According to vdW-DF2, SrCaOTe (P6<sub>3</sub>mc) has a lowest optical phonon at the zone centre (negative if imaginary) of 46.56 cm⁻¹.

According to r²SCAN, intermetallic Co<sub>3</sub>Ni (Pm-3m) (at 3 GPa) (remark: without LO-TO splitting) has a highest zone-center phonon frequency of 268 cm-1.

At the r²SCAN level, RbCdF<sub>2</sub>Cl (P4mm) shows a static dielectric constant of 5.

At the PET-OMAD-S (machine-learned potential) level, SrCu2SiS4 (I-42m) shows a shear modulus (Hill average) of 21.47 GPa, a Young's modulus (Hill average) of 57.75 GPa, an elastic constant C11 of 117.5 GPa, an elastic constant C12 of 71.52 GPa, an elastic constant C13 of 54.19 GPa and an elastic constant C33 of 52.47 GPa.

According to GGA-PBEsol, the calcium aluminum nitride Ca<sub>3</sub>AlN (Pm-3m) has a phonon-limited resistivity at 300 K of 32 μΩ cm.

According to MACE-MPA-0 (machine-learned potential), intermetallic TiCrMo (Imma) has a volume of 15 Å³/atom.

According to AM05, SrRuRhSi2 (I-4m2) has a density of states within about 0.2 eV of the Fermi level of 0.447 states/eV per atom.

According to CHGNet 0.3.0 (machine-learned potential), intermetallic Ba<sub>2</sub>AuIn<sub>3</sub> (Cm) (+3% biaxial strain in the (001) plane) has a volume of 33 Å³/atom.